Calculations on tetragonal BaMg2GeSi (space group I4mm, No. 107) with DFT (r2SCAN) yield a density of 3.92 g/cm³, an energy above competing phases of 3 meV/atom, a cohesive energy of 3.28 eV/atom and a states at Fermi level of 0.16 per eV per atom.
With PBEsol with the coupling to phonons, we obtain for orthorhombic BaCd2 (space group Imma, No. 74) a Sommerfeld coefficient γ of 3.89 mJ/(mol K²).
Calculations on orthorhombic Rb3InAs2 (space group Ibam, No. 72) with r²SCAN+rVV10 yield a density of 4.00 g/cm³ and a cohesive energy of 2.46 eV/atom.
Calculations on rhombohedral cesium germanium iodide with DFT (r2SCAN) yield an energy of formation of -0.94 eV per atom.